crystal & symmetry & case & functional & ΔE$_f$ [eV] \\
\hline
HgTl$_2$F$_2$ (mercury thallium fluoride) & I4/mmm, no. 139 & neutral thallium self-interstitial, vs. pure elements, 25 atoms/cell & PET-OMat-S (machine-learned potential) & 0.98 \\